BaCaMg4Sb4 (Cmme), 2/2 superlattice
functional: DFT-r2SCAN
CBM effective mass: 0.34 m_e

Ca6SnGeO2 (P4/mmm), 1/1 superlattice
functional: DFT-PBEsol
compression modulus: 61 GPa

PdAuIn3 (P2/m), 1/1 superlattice
functional: EV93
calculated band gap: 0.00 eV

LiMgIr4Sn4 (Pmm2), 1/1 superlattice
functional: DFT-r2SCAN
mass per unit volume: 11.45 g cm⁻³
nearest-neighbor distance averaged over all atoms: 2.674 Å
unit-cell parameter a: 4.339 Å
b-axis lattice constant: 4.419 Å
c-axis length: 9.644 Å
average distance d_avg from Mg to the 12 nearest atoms: 2.940 Å

Ti2Si (P4/nmm)
functional: DFT-HSE06
calculated band gap: 0.00 eV

SrPtSi2Ge (I4mm)
functional: HSEsol
V/N: 18.7 A^3/atom

cubic titanium(IV) sulfide
functional: DFT-r2SCAN
589 nm reflectivity: 44.24 %
n at 589 nm: 2.486
k (589 nm): 2.384
n at 193 nm: 0.971
k (193 nm): 1.778
measured: TiS2 (P-3m1): refractive index 3.79 (at 589 nm, only one index listed)

La2Au2AlInGa4 (Pmm2), 2/2 superlattice
functional: DFT-PBEsol
ΔE_f: -0.66 eV/atom

BaSrNi2Sn2 (Cm), 1/1 superlattice
functional: SevenNet-0 (machine-learned potential)
polycrystalline shear modulus in the Voigt-Reuss-Hill approximation: 15.54 GPa
Young's modulus (Voigt–Reuss–Hill average): 40.30 GPa
highest Gamma-point phonon wavenumber of the calculated cell: 193.5 cm-1
Poisson's ratio (Voigt–Reuss–Hill average): 0.297
speed of sound (longitudinal, polycrystalline): 2.998 km s⁻¹
polycrystalline transverse sound velocity: 1.611 km s⁻¹

La2AuZnSiGe (P3m1), 2/2 superlattice
functional: PET-MAD-S 1.6 (machine-learned potential)
V/N: 23.3 A^3/atom

NbWFe2Co8 (P-4m2), 1 + 1 superlattice
functional: PET-OMat-S (machine-learned potential)
ΔE_f: 0.01 eV/atom

Ni2SnTe2, sheet, 2L, parallel orientation, Te eclipsing Te
functional: r2SCAN+rVV10
E_vac − E_F: 5.05 eV

Ba4PbP (P4/mmm)
functional: HSEsol
calculated band gap: 0.00 eV

Zr4C3S (Cmmm)
functional: DFT (LDA)
average DOS within approximately ±0.4 eV of the Fermi level: 0.297 states/eV per atom

Hg2Ge2SeS (P21/m), 2/2 superlattice
functional: PET-OMAD-S+D3(BJ) (machine-learned potential)
ΔE_f: -0.17 eV/atom

Ba2Sr2Hg3Ga (Pmm2), 1/1 superlattice
functional: DFT (LDA)
average DOS within approximately ±0.4 eV of the Fermi level: 0.862 states/eV per atom

LaAgCdP2 (P3m1)
functional: DFT-HSE06
ΔE_f: -0.82 eV/atom

TiPtPdAu (I-4m2)
functional: DFT-PBEsol
ΔE_f: -0.67 eV/atom

Pt6SnPb (Fm-3m), 1/1 superlattice
functional: DFT-PBEsol
calculated band gap: 0.00 eV

TaNbAl6 (P4/mmm), 1/1 superlattice
functional: DFT-PBEsol
average DOS within approximately ±0.4 eV of the Fermi level: 0.177 states/eV per atom

Nb2Ir2SiGe (P-6m2)
functional: DFT-HSE06
calculated band gap: 0.00 eV

Na2RhSbSe4 (P21/m), 2/2 superlattice
functional: LAK
CBM effective mass: 0.68 m_e

Rb2Al2BiAsH2 (Pm), 3/3 superlattice
functional: r2SCAN+D4
remark: doubtful: it includes the strain energy of another functional's geometry
ΔE_f: -0.43 eV/atom

TaRhCu (I4mm)
functional: RPA@r2SCAN
ΔE_f: -0.29 eV/atom